Q: What does HSE give for titanium-doped wurtzite Al₀.₆₇Sc₀.₃₃N (12.5% of the cation sites) with 4.17% compensating cation vacancies (stress-free, one quasi-random Al24Sc16Ti6N48 cell) (remark: the same calculation in r2SCAN+rVV10 missed its lab check)?
A: The optical permittivity perpendicular to c is 5.20 and the optical permittivity along c is 5.56.

Task: estimate the r2SCAN+rVV10 result for wz-GaN with a cation-site La concentration of 8.33% ((0001) film at +3% biaxial strain, one quasi-random Ga44La4N48 cell) (remark: this method missed its lab check).
Answer: optical permittivity perpendicular to c 6.09 and optical permittivity along c 6.00

Q: What does r2SCAN+rVV10 give for wz-AlN with a cation-site Lu concentration of 8.33% (stress-free, one quasi-random Al44Lu4N48 cell) (remark: this method missed its lab check)?
A: The optical permittivity perpendicular to c is 4.42 and the optical permittivity along c is 4.61.

Q: What does DFT-LDA give for Zn and Ti co-doped wurtzite AlN (4.17% and 4.17% of cation sites, respectively) (stress-free, one quasi-random Al44Zn2Ti2N48 cell) (remark: the same calculation in r2SCAN+rVV10 missed its lab check)?
A: The optical permittivity perpendicular to c is 4.71 and the optical permittivity along c is 5.00.

Task: estimate the r2SCAN+rVV10 result for wurtzite AlN ((0001) film at +2% biaxial strain) (remark: this method missed its lab check).
Answer: optical permittivity perpendicular to c 4.25 and optical permittivity along c 4.40

Q: What does r2SCAN+rVV10 give for Zn and Sn co-doped wurtzite AlN (25% and 25% of cation sites, respectively) (stress-free, one quasi-random Al24Zn12Sn12N48 cell) (remark: this method missed its lab check)?
A: The optical permittivity perpendicular to c is 5.55 and the optical permittivity along c is 5.82.

Q: What does GGA-PBEsol give for silicon-doped wurtzite Al₀.₇₅Sc₀.₂₅N (6.25% of the cation sites) with 2.08% compensating cation vacancies ((0001) film at +3% biaxial strain, one quasi-random Al32Sc12Si3N48 cell) (remark: the same calculation in r2SCAN+rVV10 missed its lab check)?
A: The optical permittivity perpendicular to c is 5.30 and the optical permittivity along c is 5.63.

Task: estimate the HSE result for Zn and Nb co-doped wurtzite GaN (25% and 12.5% of cation sites, respectively) (stress-free, one quasi-random Ga30Zn12Nb6N48 cell) (remark: the same calculation in r2SCAN+rVV10 missed its lab check).
Answer: optical permittivity perpendicular to c 5.69 and optical permittivity along c 5.95

Task: estimate the r2SCAN+rVV10 result for wurtzite AlN with Ga on 12.5% of the cation sites and Gd on 12.5% of the cation sites (stress-free, one quasi-random Al36Ga6Gd6N48 cell) (remark: this method missed its lab check).
Answer: optical permittivity perpendicular to c 4.86 and optical permittivity along c 4.98

Q: What does GGA-PBEsol give for w-AlN:(Mg,O) with Mg substituting 2.08% of cations and O substituting 2.08% of anions (stress-free, one quasi-random Al47MgN47O cell) (remark: the same calculation in r2SCAN+rVV10 missed its lab check)?
A: The optical permittivity perpendicular to c is 4.51 and the optical permittivity along c is 4.74.

Task: estimate the GGA-PBEsol result for wz-AlN with a cation-site Lu concentration of 16.7% ((0001) film at -1% biaxial strain, one quasi-random Al40Lu8N48 cell) (remark: the same calculation in r2SCAN+rVV10 missed its lab check).
Answer: optical permittivity perpendicular to c 5.03 and optical permittivity along c 5.25

Q: What does DFT-LDA give for wurtzite GaN with In on 8.33% of the cation sites ((0001) film at +1% biaxial strain, one quasi-random Ga44In4N48 cell) (remark: the same calculation in r2SCAN+rVV10 missed its lab check)?
A: The optical permittivity perpendicular to c is 5.94 and the optical permittivity along c is 6.04.

Q: What does GGA-PBEsol give for wurtzite AlN with B on 4.17% of the cation sites and Gd on 4.17% of the cation sites (stress-free, one quasi-random Al44B2Gd2N48 cell) (remark: the same calculation in r2SCAN+rVV10 missed its lab check)?
A: The optical permittivity perpendicular to c is 4.80 and the optical permittivity along c is 4.98.

Q: What does GGA-PBEsol give for wz-AlN with a cation-site Gd concentration of 16.7% ((0001) film at +1% biaxial strain, one quasi-random Al40Gd8N48 cell) (remark: the same calculation in r2SCAN+rVV10 missed its lab check)?
A: The optical permittivity perpendicular to c is 5.30 and the optical permittivity along c is 5.44.

Q: What does DFT-LDA give for Zn and Zr co-doped wurtzite GaN (16.7% and 16.7% of cation sites, respectively) ((0001) film at +2% biaxial strain, one quasi-random Ga32Zn8Zr8N48 cell) (remark: the same calculation in r2SCAN+rVV10 missed its lab check)?
A: The optical permittivity perpendicular to c is 6.68 and the optical permittivity along c is 6.80.

Task: estimate the HSE result for wurtzite AlN with Ca on 16.7% of the cation sites and Si on 16.7% of the cation sites (stress-free, one quasi-random Al32Ca8Si8N48 cell) (remark: the same calculation in r2SCAN+rVV10 missed its lab check).
Answer: optical permittivity perpendicular to c 4.35 and optical permittivity along c 4.46